Simulation summary

| Crystal | System | Functional | Remark | C_Q(⁷¹Ga) [MHz] | EFG tensor asymmetry |
|---|---|---|---|---|---|
| InGaZnO4 (amorphous) | Ga atom (bonded to 5 O; 2.36 Å from the defect) at interstitial H (charge +1; as a hydroxyl; nearest metals Ga at 2.4 Å, Zn at 2.4 Å, Zn at 2.5 Å, Zn at 2.8 Å and Ga at 2.9 Å) | r2SCAN | such values missed their lab check; a learned potential made the glass | 10.4 | 0.78 |